First-principles data

When Sn₃PbS₈ (space group P422) is calculated with HSE06 hybrid DFT (remark: doubtful: it includes the strain energy of another functional's geometry), the energy of formation is -0.2 eV per atom.